Computed values

formula  symmetry  functional  result
CoCuS4Sn  #74  DFT-r2SCAN  electron effective mass 0.71 mₑ
Mg2NiO6Sb  #11  DFT-HSE06  largest absolute integrated magnetization in any Ni atomic sphere 0.98 μB